Computed values

We ran DFT (r2SCAN) on UIr2 (P63/mmc) and found that its net magnetic moment μ is 0.0 Bohr magnetons per atom. When HfO(NO3)2 (Pnma) is calculated with r2SCAN+rVV10, the formation energy from the elements is -1.3 eV per atom. We ran DFT (r2SCAN) on MnGe (P63/mmc) and found that its elastic shear modulus is 43 GPa and its modulus of elasticity is 111 GPa. When Ti2NbAl2 (Pmn21) is calculated with DFT (r2SCAN), the volume is 16 Å³ per atom. We ran r2SCAN+rVV10 on the (10-1) facet of CdPbAs8 (P-1) and found that its vacuum work function is 4.8 eV. When GeS2 (I-42d) is calculated with hybrid DFT (HSE06), the computed minimum direct band gap is 3.85 eV. We ran r2SCAN+rVV10 on GaC3N5 (Pm) and found that its ρ_calc is 2.31 g cm⁻³, its decomposition energy (negative if stable) is 141 meV atom⁻¹, its atomisation energy per atom is 5.61 eV per atom and its electronic DOS g(E_F) is 0.04 per eV per atom. When FeSiO4 (C2/c) is calculated with r2SCAN+U, the maximum local magnetic moment is 3.29 Bohr magnetons, the saturation magnetization is 0.74 T and the energy change from FM to the most stable non-FM ordering is 4 meV per magnetic atom. We ran r2SCAN+rVV10 on Mn3In2Ga2Al2Te12 (Pmm2) and found that its ρ_calc is 5.16 g cm⁻³, its decomposition energy (negative if stable) is 33 meV atom⁻¹ and its atomisation energy per atom is 3.28 eV per atom. When La2Fe3Sn5 (Pmma) is calculated with DFT (r2SCAN), the formation energy from the elements is -0.4 eV per atom. When orthorhombic Bi2Se3 is calculated with hybrid DFT (HSE06), the computed E_gap is 1.5 eV. When Bi2Se3 (tetradymite, R-3m) is measured, the band gap is 0.27 eV (298 K). We ran DFT (r2SCAN) on the (01-12) facet of ThHf2Fe9 (R-3m) and found that its γ_surf is 2.4 J/m2.